First-principles data

LAK on r2SCAN geometries predicts that an O atom (bonded to 2 In, 1 Ga and 1 Zn; to 1 In, 1 Ga and 1 Zn without the defect; 3.99 Å from the defect) at an O vacancy holding one H (charge -1; as H on metal; the missing O was bonded to 1 In, 2 Ga and 1 Zn; nearest metals Ga at 2.0 Å, Zn at 2.0 Å, Ga at 2.2 Å, In at 2.4 Å and Zn at 3.3 Å) in amorphous InGaZnO4 (remark: such values missed their lab check; a learned potential made the glass; it may ionize in a larger cell; metals trap two of the electrons, and in HSE06 such forms are almost never as stable as charge +1) has a quadrupole coupling C_Q of ¹⁷O of 2.84 MHz.